With r2SCAN on HSE06 geometries, we obtain for Ga on Al's site next to a vacancy of Al in wurtzite AlN in P63mc (charge -2, spin 1/2, about Cs symmetry, nucleus: N with 3 Al at 1.79 to 1.80 Å, 3.49 Å from the atom with the most spin) a ¹⁴N quadrupole coupling constant e²qQ/h of -0.33 MHz and a N↑ − N↓ in the atom's Voronoi cell of 0.029 electrons.
With r2SCAN on HSE06 geometries, we obtain for a Mg–Mg defect pair (MgGa–MgGa) in wurtzite GaN (charge -1, spin 1/2, about Cs symmetry, nucleus: N with 3 Ga at 1.91 to 1.92 Å and 1 Mg at 2.06 Å, 3.2 Å from the atom with the most spin) a ¹⁴N quadrupole coupling constant e²qQ/h of -1.38 MHz and a N↑ − N↓ in the atom's Voronoi cell of 0.081 electrons.
Calculations on a vacancy–Si defect pair (VN–SiB) in BN in F4̄3m (charge +1, spin 1/2, about Cs symmetry, nucleus: N with 3 B at 1.55 to 1.58 Å and 1 Si at 1.81 Å, 2.97 Å from the atom with the most spin, mean of 2 alike) with r2SCAN on HSE06 geometries yield a ¹⁴N quadrupole coupling constant e²qQ/h of -0.84 MHz and a N↑ − N↓ in the atom's Voronoi cell of 0.023 electrons.
With r2SCAN on HSE06 geometries, we obtain for Hf on Si's site next to Si on N's site in beta-Si3N4 in P63/m (charge -2, spin 1/2, on the N site with 3 Si at a mean 1.74 Å, about C1 symmetry, nucleus: N with 3 Si at 1.70 to 1.81 Å, 4.16 Å from the atom with the most spin) a ¹⁴N quadrupole coupling constant e²qQ/h of -2.21 MHz and a N↑ − N↓ in the atom's Voronoi cell of 0.054 electrons.